{"compound": "V2TiNa2Se6", "space_group": "P-1", "method": "DFT (r2SCAN)", "energy above hull [meV/atom]": 0.0, "cohesive energy [eV/atom]": 4.05, "density [g/cm³]": 4.56}